Simulation summary

formula & system & theory & calculated bandgap [eV] & expt. \\
\hline
zinc-blende CdTe & pressurized to 3 GPa & LAK & 1.37 & CdTe (F-43m) at ambient pressure: band gap = 1.44 eV (298 K) \\
L1₂-ordered AgPd$_{3}$ & - & DFT-PBE & 0.00 & - \\